Calculated properties

formula & symmetry & system & theory & remark & result \\
\hline
intermetallic Sc$_{3}$NiZn$_{2}$(010) slab & Cmmm & 13.7 Å film & optB88-vdW & doubtful & N(E) within ~0.2 eV of E$_{F}$ 0.809 states/eV per atom \\
AuGa2 & Fm-3m & - & DFT-PBEsol & - & N(E) within ~0.2 eV of E$_{F}$ 0.309 states/eV per atom; average band velocity magnitude at E$_{F}$ 11.25 10⁵ m/s \\
intermetallic Ti$_{2}$MoAu & Fm$\bar{3}$m & - & TM & - & N(E) within ~0.2 eV of E$_{F}$ 0.952 states/eV per atom; average band velocity magnitude at E$_{F}$ 3.102 10⁵ m/s \\
RhAl4Ge & I41/amd & (110) surface, 6.3 Å film & DFT-r2SCAN & - & N(E) within ~0.2 eV of E$_{F}$ 0.403 states/eV per atom \\
zirconium nickel antimonide Zr$_{2}$Ni$_{2}$Sb & - & slab model of the (100) surface, about 10 Å thick (on the ordered crystal's own axes), with Cu for the outermost Ni & DFT-PBEsol & - & N(E) within ~0.2 eV of E$_{F}$ 0.651 states/eV per atom \\
Br2 Cl4 Cs2 Ir1 (100) & #139 & film thickness 3.7 Å & DFT-PBEsol & - & N(E) within ~0.2 eV of E$_{F}$ 0.965 states/eV per atom; spin polarization near the Fermi level -82.38 %; max. atomic spin moment m$_{s}$ 0.542 μ_B \\
intermetallic PdAuCuSn$_{2}$ & - & slab model of the (11$\bar{2}$0) surface, about 9 Å thick (on the ordered crystal's own axes), with Bi for the outermost Sn & HSEsol & - & N(E) within ~0.2 eV of E$_{F}$ 0.275 states/eV per atom \\
intermetallic BaAg$_{5}$Zn$_{2}$ & Immm & - & DFT-HSE06 & - & N(E) within ~0.2 eV of E$_{F}$ 0.359 states/eV per atom \\
zirconium zinc nitride Zr$_{2}$ZnN & R$\bar{3}$m & (11$\bar{2}$0) facet, 8.1 Å film & DFT-r2SCAN & - & N(E) within ~0.2 eV of E$_{F}$ 0.572 states/eV per atom \\
AmP & Fm-3m & - & PBEsol+SOC & - & N(E) within ~0.2 eV of E$_{F}$ 2.119 states/eV per atom; max. atomic spin moment m$_{s}$ 5.629 μ_B; highest atom-resolved orbital moment m$_{L}$ in absolute value 1.163 μ_B \\
CsC8 & P6/mmm & (10-10) surface, 12.9 Å film & rSCAN & - & N(E) within ~0.2 eV of E$_{F}$ 0.378 states/eV per atom \\
intermetallic Ir$_{5}$Rh$_{4}$(001) slab & Immm & 11.4 Å film & DFT (LDA) & - & N(E) within ~0.2 eV of E$_{F}$ 1.203 states/eV per atom \\
FeCo3Ni8 & P-31m & (10-10) surface, 7.4 Å film & DFT-r2SCAN & - & N(E) within ~0.2 eV of E$_{F}$ 0.952 states/eV per atom; spin polarization near the Fermi level -65.75 %; max. atomic spin moment m$_{s}$ 3.048 μ_B \\
ScHfZn2 & P4/mmm & (110) surface, 6.9 Å film & optB88-vdW & - & N(E) within ~0.2 eV of E$_{F}$ 1.169 states/eV per atom \\
intermetallic Ti$_{4}$Mo(100) slab & I4/m & 10.7 Å film & r2SCAN+rVV10 & - & N(E) within ~0.2 eV of E$_{F}$ 1.484 states/eV per atom \\
intermetallic Ti$_{2}$Ir(100) slab & I4/mmm & 7.6 Å film & DFT (LDA) & - & N(E) within ~0.2 eV of E$_{F}$ 1.165 states/eV per atom \\
iron aluminum germanide Fe$_{3}$Al$_{2}$Ge & P6$_{3}$/mmc & (10$\bar{1}$0) facet, 4.2 Å film & DFT-r2SCAN & - & N(E) within ~0.2 eV of E$_{F}$ 0.550 states/eV per atom; spin polarization near the Fermi level -54.04 %; max. atomic spin moment m$_{s}$ 2.795 μ_B \\
intermetallic LaNiGa$_{3}$(100) slab & I$\bar{4}$m2 & 4.2 Å film & HISS+SOC & - & N(E) within ~0.2 eV of E$_{F}$ 0.458 states/eV per atom \\
intermetallic RhAl$_{3}$(0001) slab & P6$_{3}$/mmc & 7.7 Å film & BLYP & - & N(E) within ~0.2 eV of E$_{F}$ 0.579 states/eV per atom \\
MgCuP & P-62m & (10-10) surface, 16.3 Å film & DFT-r2SCAN & - & N(E) within ~0.2 eV of E$_{F}$ 0.066 states/eV per atom \\
intermetallic Y$_{2}$Ni$_{2}$Sn(010) slab & Immm & 11.1 Å film & v2-sregTM & - & N(E) within ~0.2 eV of E$_{F}$ 0.727 states/eV per atom \\
intermetallic YbAu$_{3}$(001) slab & Pmmn & 5.2 Å film & DFT-PBEsol & doubtful: the cells may differ in a second way, such as a distortion that only some of them made, so their differences needn't come from the stated change & N(E) within ~0.2 eV of E$_{F}$ 2.958 states/eV per atom \\
intermetallic Au$_{2}$AgZn$_{4}$(10$\bar{1}$1) slab & R$\bar{3}$m & 7.4 Å film & r2SCAN+SOC & - & N(E) within ~0.2 eV of E$_{F}$ 0.303 states/eV per atom \\
intermetallic IrIn$_{3}$(010) slab & Pnma & 8.3 Å film & DFT-PBEsol & doubtful & N(E) within ~0.2 eV of E$_{F}$ 0.502 states/eV per atom \\